First-principles data

According to r²SCAN+rVV10, hydridodimethylaluminium adsorbed on a full inhibitor layer of (dimethylamino)trimethylsilane (bound by SiMe3(NMe2) + H* → SiC3H9* + C2H7N; 0.7 per nm²) on methylated a-SiO2 slab modeling SiOCH, bearing 2.8 Si-CH3 groups and 1.4 OH groups per nm² (1.45 nm² cell) (remark: one patch of a glass that a learned potential made; the slab may have a lower form) has a shortest aluminum–oxygen distance, from the molecule to the surface of 2.06 Å, a vertical position of the precursor's Al atom relative to the topmost non-hydrogen atom of the unperturbed layer, positive above of -1.4 Å and a Bader net charge of the adsorbate of 0.03 e.